* Ba2Ni2O5 (R32): r2SCAN+U net magnetic moment 0.00 μB/atom
* AuSbO (P-1): r2SCAN+rVV10 net magnetic moment 0.00 μB/atom
* BiNi2AlO6 (Pca21): r2SCAN+U+rVV10 net magnetic moment 0.20 μB/atom
* Mn$_{2}$Au$_{3}$Sb$_{3}$ (I-4m2): r2SCAN+rVV10 net magnetic moment 1.08 μB/atom
* TiOF$_{2}$ (titanium oxyfluoride) (Imma): r2SCAN+rVV10 net magnetic moment 0.00 μB/atom
* IrCuSi$_{2}$ (P-3m1): DFT (r2SCAN) net magnetic moment 0.00 μB/atom
* Fe$_{3}$Pt$_{4}$ (R3): DFT (r2SCAN) net magnetic moment 1.57 μB/atom
* RhSbS$_{3}$ (R-3): vdW-DF3-opt2 net magnetic moment 0.00 μB/atom
* ScZr2O3 (P-62m): DFT (r2SCAN) net magnetic moment 0.00 μB/atom
* NiFeHfO$_{5}$ (P-1): r2SCAN+U net magnetic moment 0.44 μB/atom
* Ta$_{3}$MoMn$_{4}$ (Im-3m): DFT (r2SCAN) net magnetic moment 0.00 μB/atom
* AlSn$_{3}$Sb$_{3}$ (P3m1): r2SCAN+rVV10 net magnetic moment 0.00 μB/atom
* Ni2CuSi2 (P21/m): DFT (r2SCAN) net magnetic moment 0.00 μB/atom
* Ti$_{7}$Mn$_{4}$Co$_{4}$Ga (P-43m): DFT (r2SCAN) net magnetic moment 0.00 μB/atom
* CuTcN$_{2}$ (P-6m2): DFT (r2SCAN) net magnetic moment 0.00 μB/atom
* BaMnO$_{3}$ (barium manganite) (Pm-3m): r2SCAN+U net magnetic moment 0.00 μB/atom
* NiHf$_{2}$GeTe$_{5}$ (R-3m): r2SCAN+rVV10 net magnetic moment 0.00 μB/atom
* Ge$_{3}$C$_{3}$Sb$_{2}$ (P-1): r2SCAN+rVV10 net magnetic moment 0.00 μB/atom
* ordered LaSb$_{0.8}$P$_{0.2}$ (R3m): r2SCAN+rVV10 net magnetic moment 0.00 μB/atom
* CBi$_{2}$ (Fmmm): r2SCAN+rVV10 net magnetic moment 0.00 μB/atom
* Ba$_{2}$WPN$_{5}$ (P2$_{1}$/c): DFT (r2SCAN) net magnetic moment 0.00 μB/atom
* Sr$_{2}$Mg$_{3}$S$_{5}$ (R-3m): DFT (r2SCAN) net magnetic moment 0.00 μB/atom
* VMnRu$_{2}$ (Fm-3m): DFT (r2SCAN) net magnetic moment 1.01 μB/atom
* Pt$_{2}$ZrSe$_{4}$ (P6$_{3}$/mmc): r2SCAN+rVV10 net magnetic moment 0.00 μB/atom
* W$_{3}$IrC$_{2}$ (P-6m2): DFT (r2SCAN) net magnetic moment 0.00 μB/atom
* Zr2Cr3Si5 (P4/mnc): DFT (r2SCAN) net magnetic moment 0.00 μB/atom
* Tl$_{9}$InTe$_{6}$ (I4/m): r2SCAN+rVV10 net magnetic moment 0.00 μB/atom
* Be$_{4}$Ge$_{5}$Sb$_{6}$Te (F-43m): DFT (r2SCAN) net magnetic moment 0.00 μB/atom
* ZrTaV2Se6 (P21/m): r2SCAN+rVV10 net magnetic moment 0.00 μB/atom
* SrScO (P-1): DFT (r2SCAN) (remark: the magnetic order is undecided) net magnetic moment 0.03 μB/atom
* Pt$_{2}$TiGe (P6$_{3}$/mmc): DFT (r2SCAN) net magnetic moment 0.00 μB/atom
* orthorhombic perovskite thulium orthoferrite: r2SCAN+U (remark: 4f moments left out) net magnetic moment 0.00 μB/atom